compound, space group, theory, result
monoclinic Fe3 K2 Li1 Se4, "Cm, #8", DFT (r2SCAN), energy above the lowest-energy combination of other phases 44 meV atom⁻¹
hexagonal lutetium trihydroxide (Lu(OH)₃), "P6₃, #173", r2SCAN+D4, energy above the lowest-energy combination of other phases 27 meV atom⁻¹
FeRuO4, I41md, DFT (r2SCAN), energy above the lowest-energy combination of other phases -10 meV atom⁻¹
Tl7Mn2F11, Amm2, r2SCAN+U, energy above the lowest-energy combination of other phases 40 meV atom⁻¹
monoclinic Cs2 P4 S11, "C2, #5", r2SCAN+rVV10, energy above the lowest-energy combination of other phases 1 meV atom⁻¹
monoclinic Au1 F3 Fe2, "C2, #5", r2SCAN+U, energy above the lowest-energy combination of other phases 454 meV atom⁻¹
rhombohedral Ag1 Cl2 Cu1, "R3m, #160", r2SCAN+rVV10, energy above the lowest-energy combination of other phases 44 meV atom⁻¹
rhombohedral Be3 Ge4 Sc4, "R3m, #160", DFT (r2SCAN), energy above the lowest-energy combination of other phases 29 meV atom⁻¹; electronic density of states at the Fermi level N(EF) 0.35 per eV per atom